Computed values

Compound; Symmetry; Method; Cell volume per atom [Å³/atom]
ScMg2TiCu4; P4/mmm; r2SCAN; 15.2